Simulation summary

hybrid DFT (HSE06) predicts that an O vacancy near the interface of HfO2 on GaN(0001) (1.5 Å into the amorphous HfO2 from interface 2, the N face, (000-1), of GaN against HfO2, at a site bonded to 3 Hf) (remark: one site in one model; the defect moves or rebonds away from this site) has a net spin moment, q = 0 of 0.00 μB and a shortest Hf···Hf separation across the vacancy, charge state 0 of 2.97 Å. hybrid DFT (HSE06) predicts that free-standing single layer of 1T-ZrSe$_{2}$ with one adsorbed palladium atom (remark: may be a broken-symmetry spin state; such sites, shapes and spins missed their lab check) has a net spin magnetic moment (q = +2) of 2 μB. hybrid DFT (HSE06) gives V_O near the HfSiO$_{4}$/Si(001) interface (d = 7.1 Å into a-HfSiO$_{4}$ from interface #1, Si(001) (upper face)/HfSiO$_{4}$, site CN = 2 (Hf) + 1 (Si)) (remark: one site in one model) a net spin moment, q = +2 of 0.00 μB and a shortest Hf···Hf separation across the vacancy, charge state +2 of 3.40 Å. hybrid DFT (HSE06) gives N on Si's site near the interface of pseudomorphic Si0.75Ge0.25 on Si(001) (depth 3.7 Å in Si (interface 1), site coordinated by 4 Si) (remark: one site in one model) a net spin moment, q = -1 of 0.00 μB, a N–Si bond length, the shortest bond of the N atom, in charge state -1 of 1.817 Å and an atomic charge of N in the intrinsic atomic orbital basis, charge state -1 of -0.99 e.